[harmonic transition-state theory on RPBE//rev-vdW-DF2] SiCl2I2* dissociation to SiClI2* + Cl* over Si-terminated TiSi(210) (lattice constants b < c < a) (remark: an adsorbate has partly split; it probably has a faster way to split; no saddle was found on the path): log10 of the forward rate coefficient in s⁻¹ at 200 °C = 12.2, log10 of the forward rate coefficient in s⁻¹ at 300 °C = 12.5, log10 of the forward rate coefficient in s⁻¹ at 400 °C = 12.8
[ωB97M-V//ωB97X-D3(BJ)] gaseous Si, name: silicon atom (remark: not checked against measurements): adiabatic ionisation energy = 7.90 eV